Simulation summary

PBEsol+DMFT at 600 K with U = 3.1 eV and J = 0 eV run on Li2Sr2Nb3O10 (space group I4/mmm), u: 3.1, j: 0.0, double counting: following, bands: pbesol, kelvin: 600 finished: magnetic-ion share of the DMFT DOS at the gap edge where that share is smaller (0 if gapless or if a wide band sets the gap) = 0.00 %
r²SCAN run on Sr4OCl6 (space group P63mc) finished: magnetization M = 0.00 μ_B/atom
the RPA on formation and cohesion (on r²SCAN's orbitals) run on VRuBe4 (space group F-43m) finished: formation energy in the random phase approximation = -0.448 eV atom⁻¹
HSE06 run on SrMg3Si4O12 (space group C2) finished: theoretical smallest direct gap = 6.55 eV, theoretical band gap with SOC = 6.55 eV
r²SCAN run on NbRhSb (space group F-43m) finished: modulus of rigidity (G) = 46 GPa, Young's modulus = 127 GPa
r²SCAN+rVV10 run on Sc4GeN3 (space group P63/mmc), (20-21) surface finished: surface energy per unit area = 2.07 J/m2
r²SCAN run on CuMn2S4 (space group Fd-3m) finished: maximum local magnetic moment = 3.54 Bohr magnetons, μ_0M_s = 0.67 T, magnitude of the spin polarisation of the Fermi-level density of states = 100 %, min(E_non-FM) − EFM = 30 meV per magnetic atom
r²SCAN+rVV10 run on CdAsP (space group C2) finished: atomic volume = 23.4 Å^3/atom
r²SCAN run on IrSn2 (space group Fm-3m) finished: formation energy per atom = -0.30 eV atom⁻¹
r²SCAN+U+rVV10 run on SrCuZn(PO4)2 (space group P-1) (remark: the magnetic order is undecided) finished: magnetization M = 0.00 μ_B/atom
r²SCAN run on Zn2TiON2 (space group Cmc21) finished: K0 = 131 GPa
r²SCAN run on akimotoite (MgSiO3) (space group R-3), (11-23) surface plane finished: surface energy per unit area = 1.26 J/m2